Computed values

crystal & symmetry & system & functional & remark & result \\
\hline
a shorted capacitor of polar (Pca21) ZrO2 (111) between Ru(0001) electrodes & - & 6 cation planes thick, hcp Ru strained to fit the film, abrupt single-domain model, polarization counted from cubic fluorite, with 1/2 H added for each outermost cation at its top interface, polarized away from the top interface & PBEsol with a finer k-mesh on r2SCAN+rVV10 geometries & the same calculation in HSE06 missed its lab check & n-type SBH (polarization away from the interface) 1.44 eV; conduction-band offset from the electrode Fermi level (P toward the interface) 1.58 eV; Schottky barrier for holes ΦBp (P away from the contact) 2.36 eV; hole Schottky barrier height with polarization pointing toward the interface 2.22 eV \\
wurtzite GaN & P63mc & Fe on Ga's site next to interstitial Be, charge +1, spin 2, about Cs symmetry, nucleus: Ga with 4 N at 1.94 to 1.95 Å, 2.9 Å from the atom with the most spin & PBEsol on HSE06 geometries & - & ⁶⁹Ga quadrupolar coupling constant CQ -5.36 MHz; atomic spin population (Voronoi partitioning) 0.014 electrons \\